monoclinic NiIn2PuO8 (space group C2/m, monoclinic)
functional: hybrid DFT (HSE06)
calculated band gap: 1.76 eV